Computed values

1. RhAsTe (space group P213), at 600 K: r²SCAN cubic forces at classical thermal displacements percent of harmonic 17, four phonon percent of heat carrying phonons scattering 9, tunnelling percent of conductivity 2
2. monoclinic silicon pyrophosphate (space group P21/c), temperature: 300 K: r²SCAN cubic forces at classical thermal displacements percent of harmonic 11, four phonon percent of heat carrying phonons scattering 9, tunnelling percent of conductivity 12
3. CdZnS2 (space group Cm), at 300 K: r²SCAN cubic forces at classical thermal displacements percent of harmonic 22, four phonon percent of heat carrying phonons scattering 21, tunnelling percent of conductivity 1
4. ordered MgSnAs1.5P0.5 (space group C2), temperature: 600 K: r2SCAN+rVV10 cubic forces at classical thermal displacements percent of harmonic 26, four phonon percent of heat carrying phonons scattering 17, tunnelling percent of conductivity 2
5. NaSrP3O9 (space group P-1), at 300 K: r²SCAN cubic forces at classical thermal displacements percent of harmonic 13, four phonon percent of heat carrying phonons scattering 21, tunnelling percent of conductivity 24
6. Cu4 Hf1 Se4 (space group I-42m), temperature: 300 K: r²SCAN cubic forces at classical thermal displacements percent of harmonic 20, four phonon percent of heat carrying phonons scattering 11, tunnelling percent of conductivity 5
7. Fe1 Nb1 S5 (space group P21/m), temperature: 300 K: r2SCAN+rVV10 cubic forces at classical thermal displacements percent of harmonic 17, four phonon percent of heat carrying phonons scattering 5, tunnelling percent of conductivity 3
8. BaHBr (barium hydride bromide) (space group P4/nmm), temperature: 600 K: r2SCAN+rVV10 cubic forces at classical thermal displacements percent of harmonic 29, four phonon percent of heat carrying phonons scattering 26, tunnelling percent of conductivity 11
9. hexagonal diamond Si (space group P63/mmc), at 300 K: r²SCAN cubic forces at classical thermal displacements percent of harmonic 14, four phonon percent of heat carrying phonons scattering 7, tunnelling percent of conductivity 0.00
10. LuZnPO (space group R-3m), at 600 K: r²SCAN cubic forces at classical thermal displacements percent of harmonic 25, four phonon percent of heat carrying phonons scattering 13, tunnelling percent of conductivity 9
11. Se1 Te1 W1 (space group P-6m2), temperature: 600 K: r2SCAN+rVV10 cubic forces at classical thermal displacements percent of harmonic 19, four phonon percent of heat carrying phonons scattering 7, tunnelling percent of conductivity 0.00
12. N2 S3 Y4 (space group C2/m), temperature: 300 K: r²SCAN cubic forces at classical thermal displacements percent of harmonic 14, four phonon percent of heat carrying phonons scattering 6, tunnelling percent of conductivity 1